Computed values

KTbS2 [R-3m], Tm substituting for Tb (Tm_Tb) | r²SCAN+rVV10 with HSE06 band edges | number of unpaired electrons outside 4f shells in charge state +1: 1 | number of unpaired electrons outside 4f shells in charge state 0: 0.00
BN, Li migration by the interstitial mechanism, hexagonal, charge +1 | r2SCAN meta-GGA (remark: this method missed its lab check) | migration barrier in the (0 0 1) plane: 0.48 eV
Ca2Pt2Cd [Immm], (101) surface, ending in Cd over Ca | r2SCAN meta-GGA | vacuum work function: 3.52 eV
C8H10K2N2Zn [C2/c], (11-1) surface, outermost layer H, subsurface a half-occupied layer of H, H and C, from the bulk band edges | HSE06 hybrid DFT | VBM depth below vacuum: 5.99 eV
TiC0.733N0.267 [Fm-3m], substitutionally disordered alloy | r2SCAN meta-GGA | enthalpy of formation: -1.27 eV per atom
Na3Ca3GaP4 [P63mc], (10-10) surface, outermost layer Ca, subsurface 2 Na, from the bulk band edges | r2SCAN meta-GGA | VBM depth below vacuum: 2.48 eV
RhPS [Pca21], (100) surface, outermost layer PS, subsurface Rh, from the bulk band edges | r2SCAN meta-GGA | VBM depth below vacuum: 5.93 eV
La2NiMnO6 [P21/c], (010) surface, ending in 2 O over La2NiMnO2, from the bulk band edges | r²SCAN+U | electron affinity: 4.19 eV